Calculated properties

formula	space group	case	theory	result
In2Al	C2/c	Ge substituting for Al, 1 in 8	r²SCAN	density of states within about 0.4 eV of the Fermi level 0.404 states/eV per atom
CdSiP2	I-42d	Ru substituting for Cd, 1 in 8	GGA-PBEsol	substitution energy 1.22 eV